According to HSE06 on r2SCAN geometries, an O atom (bonded to 2 In and 1 Ga; 3.21 Å from the defect) at an O vacancy (charge 0; the missing O was bonded to 1 In, 1 Ga and 1 Zn; nearest metals Zn at 1.7 Å, Ga at 1.7 Å, In at 2.5 Å, Ga at 2.6 Å and In at 2.9 Å) in amorphous form of InGaZnO4 (remark: such values missed their lab check; a learned potential made the glass; includes a lasting rearrangement of the glass) has a quadrupole coupling C_Q of ¹⁷O of 5.85 MHz.